{"compound": "SiH3(NMe2) adsorbed on bare monoclinic HfO2(001)", "system": "coverage 0.95 per nm², reacted: split into SiC2H8N (on Hf and O) and H (on Hf), 1 Si-H bond opened", "method": "HSE06-D3//r2SCAN+rVV10", "remark": "not checked against measurements; the surface is metastable, as it has a lower form; other products may be lower", "reactive adsorption energy from the gas (negative if exothermic) [eV]": -3.14}
{"compound": "SiMe3(NMe2) adsorbed on fluorinated bixbyite In2O3(111), with 3.4 bridging F per nm²", "system": "coverage 0.56 per nm², reacted: split into SiC4H12N (on O) and CH3 (on O), 1 Si-C bond opened", "method": "rev-vdW-DF2//r2SCAN+rVV10", "remark": "not checked against measurements; electrons probably enter the slab's conduction band, so it's sensitive to the cell and method; other products may be lower", "reactive adsorption energy from the gas (negative if exothermic) [eV]": -1.05}
{"compound": "EtCOOH adsorbed on Si(100)-(2×1), with one Cl on each dimer atom", "system": "coverage 0.85 per nm², reacted: 1 of its O on 1 Si, 1 of its C on 1 Si, inserted into a surface bond, and in the surface 1 Si-Si bond opened", "method": "RPBE-D3//r2SCAN+rVV10", "remark": "not checked against measurements; other products may be lower", "reactive adsorption energy from the gas (negative if exothermic) [eV]": 0.40}
{"compound": "AlMe3 adsorbed on bare rutile GeO2(110)", "system": "coverage 0.93 per nm², reacted: split into AlCH3 (on O) and 2 × CH3 (on Ge), 2 Al-C bonds opened", "method": "r2SCAN+rVV10", "remark": "not checked against measurements; depends on the slab's thickness; counts from the monomer, though the vapour can be largely dimers; other products may be lower", "reactive adsorption energy from the gas (negative if exothermic) [eV]": -3.90}
{"compound": "ClF3 adsorbed on Si0.5Ge0.5(100) with OH on the Si and H on the Ge of each dimer, on alternate sides of the row", "system": "coverage 0.82 per nm², reacted: split into Cl (on Si) and 3 × F (on Si), 3 Cl-F bonds opened", "method": "ωB97M-V//r2SCAN+rVV10", "remark": "not checked against measurements; one random arrangement of the alloy; other products may be lower", "reactive adsorption energy from the gas (negative if exothermic) [eV]": -12.06}
{"compound": "hexafluoroacetylacetone (enol) adsorbed on amorphous SiO2 with 4.1 Si-CH3 per nm²", "system": "coverage 0.69 per nm², reacted: C6H5O2F6 (with CH3 from the surface, on Si)", "method": "r2SCAN+rVV10", "remark": "not checked against measurements; one small patch, and a learned potential made the glass; other products may be lower", "reactive adsorption energy from the gas (negative if exothermic) [eV]": -1.58}
{"compound": "AsH3 adsorbed on bare Mo(110)", "system": "coverage 0.89 per nm², reacted: split into As (on Mo) and 3 × H (on Mo), 3 As-H bonds opened", "method": "r2SCAN+rVV10", "remark": "this method missed its lab check; other products may be lower", "reactive adsorption energy from the gas (negative if exothermic) [eV]": -5.38}
{"compound": "HBr on clean Pd(111)", "system": "coverage 0.95 per nm², reacted: split into Br (on Pd) and H (on Pd), 1 Br-H bond opened", "method": "vdW-DF2", "remark": "the same calculation in r2SCAN+rVV10 missed its lab check", "reactive adsorption energy from the gas (negative if exothermic) [eV]": -1.47}
{"compound": "GaMe3 adsorbed on Ge(100)-(2×1), with one OH and one H on each dimer, and every OH on the same side of the row", "system": "coverage 0.78 per nm², reacted: split into GaC2H7O (with OH from the surface, on O) and CH3 (on Ge), 1 Ga-C bond opened", "method": "ωB97M-V//r2SCAN+rVV10", "remark": "not checked against measurements; other products may be lower", "reactive adsorption energy from the gas (negative if exothermic) [eV]": -1.78}
{"compound": "CH2F2 on clean NiSi(010) (Pnma setting, b the shortest axis)", "system": "coverage 0.89 per nm², reacted: split into CH2F (on Si) and F (on Si), 1 C-F bond opened", "method": "r2SCAN+rVV10", "remark": "not checked against measurements; the thin slab distorts; the surface is metastable, as it has a lower form; other products may be lower", "reactive adsorption energy from the gas (negative if exothermic) [eV]": -2.95}
{"compound": "CF2 adsorbed on the hydroxylated (10-10) surface of wurtzite ZnO carrying 3.0 terminal OH, 3.0 bridging OH and 3.0 H2O per nm²", "system": "coverage 0.75 per nm², reacted: CHF2 (with H from the surface, on O)", "method": "ωB97M-V//r2SCAN+rVV10", "remark": "not checked against measurements; other products may be lower", "reactive adsorption energy from the gas (negative if exothermic) [eV]": -2.97}
{"compound": "EtSH adsorbed on bare θ-TaN(0001), ending in Ta", "system": "coverage 1.12 per nm², reacted: split into C2H5 (on Ta), S (on Ta) and H (on Ta), 1 S-C and 1 S-H bonds opened", "method": "r2SCAN+rVV10", "remark": "this method missed its lab check; the surface is metastable, as it has a lower form; other products may be lower", "reactive adsorption energy from the gas (negative if exothermic) [eV]": -6.80}
{"compound": "ClF3 on pristine rutile-type SnO2(110)", "system": "coverage 0.78 per nm², reacted: split into FCl (on O) and 2 × F (on Sn), 2 Cl-F bonds opened", "method": "RPBE-D3//r2SCAN+rVV10", "remark": "not checked against measurements; depends on the slab's thickness; other products may be lower", "reactive adsorption energy from the gas (negative if exothermic) [eV]": -3.54}
{"compound": "HI adsorbed on bare TiN(100)", "system": "coverage 0.86 per nm², reacted: split into I (on Ti) and H (on Ti), 1 I-H bond opened", "method": "r2SCAN+rVV10", "remark": "this method missed its lab check; other products may be lower", "reactive adsorption energy from the gas (negative if exothermic) [eV]": -1.96}
{"compound": "trisilylamine adsorbed on bare monoclinic ZrO2(-111)", "system": "coverage 0.75 per nm², reacted: split into SiH3 (on O) and Si2NH6 (on Zr), 1 Si-N bond opened", "method": "ωB97M-V//r2SCAN+rVV10", "remark": "not checked against measurements; other products may be lower", "reactive adsorption energy from the gas (negative if exothermic) [eV]": -2.64}
{"compound": "Ta(NMe2)5 adsorbed on bare CoSi2(111), ending in a Si-Co-Si trilayer", "system": "coverage 0.91 per nm², reacted: split into TaC8H24N4 (on Co and Si) and C2H6N (on Si), 1 Ta-N bond opened", "method": "r2SCAN+rVV10", "remark": "not checked against measurements; other products may be lower", "reactive adsorption energy from the gas (negative if exothermic) [eV]": -1.52}